Calculations on the H3PO4-assisted Si-N hydrolysis step in aqueous etching of SiBN (modeled by the Si(OH)3-NHBH2 cluster) (3 further explicit waters, etchant at 1 mol/L, direct path with no adduct) with r2SCAN-D4/SMD//B3LYP-D4 (remark: this method missed its lab check) yield a Gibbs energy change ΔG for forming the prereaction complex from the separated reactants at 25 °C of 14.6 kJ mol⁻¹, a free energy of activation (ΔG‡) measured from the separate reactants for replacing the Si-N bond with Si-O at 25 °C of 91.7 kJ mol⁻¹ and a ΔGPC relative to isolated reactants (T = 25 °C) of -22.9 kJ mol⁻¹. Calculations on the H3O⁺-assisted cleavage of the Si–N bond of Si(NH2)2F-NH2 (a Si3N4 model cluster) by HF in water (3 further explicit waters, etchant at 1 mol/L, its parts already together, associative path) with ωB97M-V/C-PCM//B3LYP-D4 (remark: this method missed its lab check) yield a Gibbs energy change ΔG for forming the prereaction complex from the separated reactants at 25 °C of -25.9 kJ mol⁻¹, a free energy of TS1 with respect to the isolated reactants at 25 °C (Si–F formation with 3 H transfers) of -13.5 kJ mol⁻¹, a relative free energy ΔG of the adduct IM1 at 25 °C (separated reactants taken as zero) of -121.2 kJ mol⁻¹, a relative Gibbs energy of the adduct INT2 (25 °C, separated reactants as zero) of -120.1 kJ mol⁻¹, a free energy of the second transition state (formation of the Si–O bond) relative to the isolated reactants at 25 °C of -91.6 kJ mol⁻¹ and a relative Gibbs energy of intermediate 3 (adduct, 25 °C, separated reactants = 0) of -119.5 kJ mol⁻¹. Calculations on the aqueous cleavage of the Ge-O bond of Ge(GeH3)3-OH (a cluster model of germanium) by HF with H3O⁺ (3 further explicit waters, etchant at 1 mol/L, its parts already together, associative path) with LC-ωPBE-D3(BJ)/SMD//B3LYP-D4 (remark: this method missed its lab check) yield a Gibbs energy change ΔG for forming the prereaction complex from the separated reactants at 25 °C of 2.7 kJ mol⁻¹, a free energy of TS1 (Ge–F formation with H transfer) relative to the isolated reactants at 25 °C of 15.5 kJ mol⁻¹, a free energy ΔG of the reaction intermediate referenced to infinitely separated reactants (adduct, 25 °C) of 9.8 kJ mol⁻¹, a ΔG_TS2 (Ge-O breaking + H transfer, T = 25 °C, relative to the free reactants) of 10.1 kJ mol⁻¹ and a ΔGPC relative to isolated reactants (T = 25 °C) of -4.3 kJ mol⁻¹. With ωB97M-V/SMD//B3LYP-D4, we obtain for Ge–Ge bond cleavage in Ge(SiH3)2(OH)-GeH3 (SiGe cluster model) by H2O in aqueous solution (3 further explicit waters, in pure water, associative path) (remark: this method missed its lab check) a Gibbs energy change ΔG for forming the prereaction complex from the separated reactants at 25 °C of 15.9 kJ mol⁻¹, a relative free energy ΔG of the adduct IM1 at 25 °C (separated reactants taken as zero) of 135.0 kJ mol⁻¹, a free energy of the second transition state (Ge–Ge bond breaking) with respect to the isolated reactants at 25 °C of 145.2 kJ mol⁻¹, a Gibbs free energy change at 25 °C from the separated reactants to the second intermediate, with the bond broken and a new group bonded to the central atom of 141.4 kJ mol⁻¹, a free energy of the third intermediate, with the bond cleaved and a new group attached to the centre, with respect to the isolated reactants at 25 °C of 134.8 kJ mol⁻¹ and a ΔGPC relative to isolated reactants (T = 25 °C) of 17.1 kJ mol⁻¹.